Compound; Space group; Case; Theory; Remark; Density of states N(E) averaged over approximately EF ± 0.2 eV [states/eV per atom]
Pd-Au-Cu-Zn compound PdAu2Cu2Zn2; C2/m, no. 12; (001) face, 12.5-Å-thick slab; optB88-vdW; doubtful; 0.293